## tin zirconium oxide SnZrO3 (space group R-3, rhombohedral), neutral v_Sn defect, 40-atom simulation cell, with respect to the elemental phases
r2SCAN+rVV10 results
formation enthalpy: 3.96 eV

## titanium tungsten molybdenum telluride Ti2WMoTe8 (space group P-6m2, hexagonal), neutral v_Te defect (site 1 of 4), 48-atom simulation cell, with respect to the elemental phases
vdW-DF-cx results
remark: doubtful: it includes the strain energy of another functional's geometry
formation enthalpy: 1.30 eV

## Mg-Y-Au-Ga compound Mg3Y3Au2Ga (space group P-62m, hexagonal), neutral Au_Y defect, 27-atom simulation cell, with respect to the elemental phases
PET-OMAD-S (machine-learned potential) results
formation enthalpy: 1.15 eV

## HfTe2 (hafnium ditelluride) (space group P-3m1, trigonal), neutral v_Hf defect, (0001) biaxial strain ε = -2.4%, 27-atom cell, Hf-rich limit
r2SCAN+rVV10 results
remark: doubtful: it includes the strain energy of another functional's geometry
formation enthalpy: 4.53 eV

## ordered Hf0.5Ti0.5Al (space group P4/mmm, tetragonal), neutral Al_Ti defect, 32-atom simulation cell, with respect to the elemental phases
PBEsol results
formation enthalpy: -0.08 eV

## CrPt4PdP (space group P4/mmm), neutral Pd vacancy, 28-atom cell, from the pure elements
r²SCAN results
formation enthalpy: 1.43 eV

## NbFe4Pd (space group F-43m), neutral Nb-on-Pd antisite, 24-atom cell, from the pure elements
r²SCAN results
formation enthalpy: 0.51 eV

## MnAlGe (manganese aluminum germanide) (space group Pnma, orthorhombic), neutral Mn_Ge defect, 24-atom simulation cell, with respect to the elemental phases
PBEsol results
remark: doubtful
formation enthalpy: 1.22 eV

## NiNa4TeO6 (space group P-1, triclinic), neutral v_Na defect (site 5 of 5), 48-atom simulation cell, with respect to the elemental phases
PBEsol results
formation enthalpy: 2.47 eV

## Mo-Ir-Rh compound Mo2IrRh (space group Pmm2, orthorhombic), neutral Mo_Rh defect, 32-atom simulation cell, with respect to the elemental phases
LDA results
remark: doubtful: it includes the strain energy of another functional's geometry
formation enthalpy: 1.33 eV

## LiH2AsOF6 (space group Imma, orthorhombic), neutral v_H defect, 44-atom simulation cell, with respect to the elemental phases
r2SCAN+rVV10 results
formation enthalpy: 3.32 eV

## hafnium zirconium oxide Hf2Zr2O (space group P4/mmm, tetragonal), neutral v_Hf defect (12-fold site), 40-atom simulation cell, with respect to the elemental phases
r2SCAN+SOC results
formation enthalpy: 2.84 eV

## lithium calcium arsenide LiCaAs (space group P4/nmm, tetragonal), neutral Ca_Li defect, 24-atom simulation cell, with respect to the elemental phases
PBEsol results
formation enthalpy: 1.40 eV

## Au-Ni-Bi compound AuNiBi (space group F-43m, cubic), neutral Au_Bi defect, 24-atom simulation cell, with respect to the elemental phases
LDA results
formation enthalpy: 1.05 eV

## Pd4AuIn3 (space group P4/mmm), neutral In vacancy (site 3 of 3), 32-atom cell, from the pure elements
HSE06 results
remark: doubtful: it includes the strain energy of another functional's geometry
formation enthalpy: 1.50 eV

## In6PAs4Sb (space group P3m1), neutral In vacancy (site 2 of 6), 36-atom cell, from the pure elements
LDA results
remark: doubtful: it includes the strain energy of another functional's geometry
formation enthalpy: 4.05 eV

## scandium aluminum nitride Sc6AlN7 (space group R-3, rhombohedral), neutral v_N defect (next to 1 Al and 5 Sc), 28-atom simulation cell, with respect to the elemental phases
MACE-MPA-0 (machine-learned potential) results
formation enthalpy: 3.14 eV

## 2H-copper gallium oxide (space group P63/mmc, hexagonal), neutral Ga_Cu defect, 32-atom simulation cell, with respect to the elemental phases
SevenNet-0 (machine-learned potential) results
formation enthalpy: -0.21 eV

## ZnNa2GeO4 (space group Pc, monoclinic), neutral v_Na defect (site 2 of 2), 32-atom simulation cell, with respect to the elemental phases
r²SCAN results
formation enthalpy: 4.82 eV

## radium manganese oxide RaMn2O3 (space group C2/m, monoclinic), neutral v_Mn defect, 36-atom simulation cell, with respect to the elemental phases
r²SCAN results
formation enthalpy: 1.34 eV

## La2Zn4GaAl3 (space group P-4m2), neutral La vacancy, 30-atom cell, from the pure elements
PET-MAD-S 1.6 (machine-learned potential) results
formation enthalpy: 4.10 eV

## Nb7TaAs3P5 (space group C2, monoclinic), neutral v_As defect (next to 4 Nb and 2 Ta), 32-atom simulation cell, with respect to the elemental phases
SevenNet-l3i5 (machine-learned potential) results
formation enthalpy: 2.69 eV

## palladium indium sulfide Pd3In2S2 (space group R-3m, rhombohedral), neutral O_i defect, 28-atom simulation cell, with respect to the elemental phases
r²SCAN results
formation enthalpy: -0.22 eV

## CaH2O2-II, neutral v_O defect (4-fold site), 40-atom simulation cell, with respect to the elemental phases
LDA results
remark: doubtful: it includes the strain energy of another functional's geometry
formation enthalpy: 4.57 eV

## barium gold tin antimonide BaAu2SnSb (space group I-4m2, tetragonal), neutral v_Sn defect, 25-atom simulation cell, with respect to the elemental phases
r2SCAN+SOC results
remark: doubtful: it includes the strain energy of another functional's geometry
formation enthalpy: 0.35 eV

## lithium thallium manganese bromide Li2TlMnBr6 (space group P-1, triclinic), neutral Li_i defect, 30-atom simulation cell, with respect to the elemental phases
r2SCAN+rVV10 results
formation enthalpy: -2.89 eV

## Mg3RhAl3Si2 (space group P31m), neutral Si-on-Mg antisite, 54-atom cell, from the pure elements
LDA results
remark: doubtful: it includes the strain energy of another functional's geometry
formation enthalpy: 0.93 eV

## ordered In0.6Al0.4Sb (space group Cm, monoclinic), neutral In_Sb defect (site 3 of 3), 30-atom simulation cell, with respect to the elemental phases
rSCAN results
remark: doubtful: it includes the strain energy of another functional's geometry
formation enthalpy: 1.94 eV

## ordered InP0.5As0.5 (space group Pmm2, orthorhombic), neutral v_In defect (site 3 of 5), 32-atom simulation cell, with respect to the elemental phases
optB88-vdW results
remark: doubtful: it includes the strain energy of another functional's geometry
formation enthalpy: 2.92 eV

## NiSe2V2O10 (space group P-1, triclinic), neutral Ni_i defect, 30-atom simulation cell, with respect to the elemental phases
PBEsol results
remark: doubtful
formation enthalpy: 0.86 eV

## tantalum chromium aluminum carbide Ta3CrAl2C2 (space group P3m1, trigonal), neutral Ta_Cr defect, 32-atom simulation cell, with respect to the elemental phases
HSE06 results
remark: doubtful: it includes the strain energy of another functional's geometry
formation enthalpy: -1.89 eV

## H4CoO2Br2 (space group C2/m, monoclinic), neutral Co_Br defect, 27-atom simulation cell, with respect to the elemental phases
PBEsol results
formation enthalpy: 5.07 eV